We ran transition-state theory on rev-vdW-DF2//r2SCAN+rVV10 on the reaction O-H* + Ru(tmm)(CO)3 → O-Ru(CO)3(tmm·H)* (Ru(tmm)(CO)3 = tricarbonyl(trimethylenemethane)ruthenium) at a full inhibitor layer of aniline (bound by aniline + OH* → C6H6N* + H2O; 4.2 per nm²) on OH-terminated amorphous HfO₂ (6.7 OH nm⁻²) (surface cell area 1.19 nm², p = 10 Pa) (remark: not checked against measurements; from a constrained structure, not a true saddle; one patch of a glass that a learned potential made; with estimated vibrations) and found that its log10(k/s⁻¹) from the adsorbed state at 250 °C is -32.8. We ran transition-state theory on ωB97M-V//r2SCAN+rVV10 on the reaction aniline → NHPh* + H* (by N-H scission) on OH-terminated amorphous Ta₂O₅ (4.7 OH nm⁻²) (surface cell area 1.27 nm², p = 10 Pa) (remark: r2SCAN+rVV10 missed its lab check on sticking probabilities; one patch of a glass that a learned potential made; the slab has a lower form; with estimated vibrations) and found that its log10(k/s⁻¹) from the adsorbed state at 250 °C is -0.8. We ran transition-state theory on ωB97M-V//r2SCAN+rVV10 on the reaction O-H* + MoO2Cl2 → O-MoO2Cl* + HCl at a full inhibitor layer of dichlorodimethylsilane (bound by SiMe2Cl2 + H* → SiC2H6Cl* + HCl; 3.6 per nm²) on OH-terminated amorphous Al₂O₃ (7.2 OH nm⁻²) (surface cell area 1.11 nm², p = 10 Pa) (remark: not checked against measurements; one patch of a glass that a learned potential made; the slab has a lower form; with estimated vibrations) and found that its log10(k/s⁻¹) from the adsorbed state at 400 °C is -4.4. When the reaction Mo(CO)6 → Mo(CO)5* + CO* at a full inhibitor layer of HCOOH (bound by HCOOH → CHO2* + ½ H2; 7.2 per nm²) on bare molybdenum(110) (surface cell area 1.54 nm², p = 10 Pa) is calculated with transition-state theory on optB88-vdW//r2SCAN+rVV10 (remark: not checked against measurements; the inhibitors move aside, over an unknown barrier; with estimated vibrations), the log10(k/s⁻¹) from the adsorbed state at 250 °C is -21.0. When the reaction Ru(chd)(CO)3 → RuC9H8O3* (in which its Ru-C bond parts; Ru(chd)(CO)3 = tricarbonyl(1,3-cyclohexadiene)ruthenium) on bare Pt(111) (1.07 nm² cell, gas at 10 Pa) is calculated with transition-state theory on rev-vdW-DF2//r2SCAN+rVV10 (remark: this method missed its lab check on sticking probabilities; its electronic state is in doubt; the adsorbed molecule has a nearly broken bond; the saddle may be that of another motion; with estimated vibrations), the log10(k/s⁻¹) from the adsorbed state at 250 °C is -6.8. When the reaction O-H* + HfI4 → O-HfI3* + HI on Cu₂O(100) surface bearing 5.6 bridging OH groups per nm², representing the native oxide of copper (surface cell area 1.43 nm², p = 10 Pa) is calculated with transition-state theory on rev-vdW-DF2//r2SCAN+rVV10 (remark: this method missed its lab check on sticking probabilities; includes a rearrangement of the surface; with estimated vibrations), the log10(k/s⁻¹) from the adsorbed state at 250 °C is 2.6. We ran transition-state theory on optB88-vdW//r2SCAN+rVV10 on the reaction N-H* + HfCp(NMe2)3 → N-Hf(C5H5)(NMe2)2* + HNMe2 (HfCp(NMe2)3 = (cyclopentadienyl)tris(dimethylamido)hafnium) at a full inhibitor layer of butylamine (bound by BuNH2 → C4H11N*; 1.7 per nm²) on amorphous Si₃N₄ film surface with NH₂ and NH site densities of 4.3 and 4.3 nm⁻², respectively (surface cell area 1.16 nm², p = 10 Pa) (remark: not checked against measurements; an unconfirmed saddle; its edge-sharing tetrahedra may be unusually reactive; one patch of a glass that a learned potential made; the slab has a lower form; with estimated vibrations) and found that its log10(k/s⁻¹) from the adsorbed state at 250 °C is -0.3. When the reaction RuCp2 → Ru(C5H5)* + C5H5* (RuCp2 = bis(cyclopentadienyl)ruthenium) on OH-terminated amorphous TiO₂ (4.1 OH nm⁻²) (surface cell area 1.46 nm², p = 10 Pa) is calculated with transition-state theory on HSE06-D3(BJ)//r2SCAN+rVV10 (remark: r2SCAN+rVV10 missed its lab check on sticking probabilities; a higher saddle may lie on the way; one patch of a glass that a learned potential made; the saddle covers only part of the step; with estimated vibrations), the log10(k/s⁻¹) from the adsorbed state at 250 °C is -12.5.